GaTiF6 [P-1]
functional: r²SCAN+U
density: 3.84 g/cm³
energy above competing phases: 0 meV/atom

CuAu-ordered AlGaAs2 [P-4m2]
functional: DFT (r2SCAN)
density: 4.48 g/cm³
energy above competing phases: 4 meV/atom
cohesive energy: 3.58 eV/atom

Al3Y2 [Fdd2]
functional: DFT (r2SCAN)
density: 3.81 g/cm³
energy above competing phases: 44 meV/atom
cohesive energy: 4.30 eV/atom
states at Fermi level: 0.72 per eV per atom

Al2CaAs2 [R-3m]
functional: DFT (r2SCAN)
density: 3.48 g/cm³
energy above competing phases: 34 meV/atom
cohesive energy: 3.83 eV/atom

ZrBaTeO6 [P-31c]
functional: DFT (r2SCAN)
density: 5.15 g/cm³
energy above competing phases: 12 meV/atom
cohesive energy: 5.54 eV/atom

FeMn3Ge2 [Ibam]
functional: r²SCAN+rVV10
density: 7.04 g/cm³
energy above competing phases: 15 meV/atom
cohesive energy: 4.09 eV/atom
states at Fermi level: 0.73 per eV per atom

Ba3Sc(CO3)F7 [Cmcm]
functional: DFT (r2SCAN)
density: 4.68 g/cm³
energy above competing phases: -1 meV/atom
cohesive energy: 5.82 eV/atom

Na2InBi5 [I4/mmm]
functional: r²SCAN+rVV10
density: 8.65 g/cm³
energy above competing phases: 75 meV/atom
cohesive energy: 2.34 eV/atom
states at Fermi level: 0.46 per eV per atom

Sc6Se5 [C2/m]
functional: DFT (r2SCAN)
density: 4.72 g/cm³
energy above competing phases: 58 meV/atom
cohesive energy: 4.95 eV/atom
states at Fermi level: 0.57 per eV per atom

AuK4Cs5 [I4/mmm]
functional: DFT (r2SCAN)
density: 1.94 g/cm³
energy above competing phases: 1 meV/atom
cohesive energy: 1.10 eV/atom
states at Fermi level: 0.72 per eV per atom

CuHo3GeS7 [P63]
functional: DFT (r2SCAN)
density: 5.86 g/cm³
energy above competing phases: -6 meV/atom

MgCdSeS [P3m1]
functional: DFT (r2SCAN)
density: 4.00 g/cm³
energy above competing phases: 52 meV/atom
cohesive energy: 3.23 eV/atom

Mn2SnO4 [P4322]
functional: r²SCAN+U
density: 5.52 g/cm³
energy above competing phases: -23 meV/atom

stannite ZnCu2SiTe4
functional: DFT (r2SCAN)
density: 5.71 g/cm³
energy above competing phases: 12 meV/atom
cohesive energy: 3.10 eV/atom
lab value: density = 5.77 g/cm³ (stannite, 300 K, X-ray)

ZrGeO4 [I41/amd]
functional: DFT (r2SCAN)
density: 5.34 g/cm³
energy above competing phases: 23 meV/atom
cohesive energy: 6.23 eV/atom

La5Bi4Se [Immm]
functional: DFT (r2SCAN)
density: 7.58 g/cm³
energy above competing phases: 12 meV/atom
cohesive energy: 4.62 eV/atom
states at Fermi level: 0.31 per eV per atom

Zr5Ga2C3 [R-3m]
functional: DFT (r2SCAN)
density: 6.46 g/cm³
energy above competing phases: 16 meV/atom
cohesive energy: 6.58 eV/atom
states at Fermi level: 0.26 per eV per atom

Ga2PdLu [Cmcm]
functional: optB86b-vdW
density: 9.88 g/cm³
energy above competing phases: -32 meV/atom
states at Fermi level: 0.38 per eV per atom

InCu2BSe4 [I-42m]
functional: DFT (r2SCAN)
density: 5.79 g/cm³
energy above competing phases: 47 meV/atom
cohesive energy: 3.66 eV/atom

AlFeF5 [Immm]
functional: r²SCAN+U
density: 3.57 g/cm³
energy above competing phases: 15 meV/atom

half-Heusler RuTaSb
functional: DFT (r2SCAN)
density: 11.51 g/cm³
energy above competing phases: -134 meV/atom
cohesive energy: 6.06 eV/atom

Hg3Ca5 [I4/mcm]
functional: DFT (r2SCAN)
density: 5.44 g/cm³
energy above competing phases: 8 meV/atom
cohesive energy: 1.96 eV/atom
states at Fermi level: 0.79 per eV per atom

Zr8O3N2 [C2/m]
functional: DFT (r2SCAN)
density: 6.93 g/cm³
energy above competing phases: 56 meV/atom
cohesive energy: 6.82 eV/atom
states at Fermi level: 0.30 per eV per atom

Zr2SeS2 [C2/m]
functional: DFT-PBEsol
density: 5.26 g/cm³
energy above competing phases: 8 meV/atom
states at Fermi level: 0.43 per eV per atom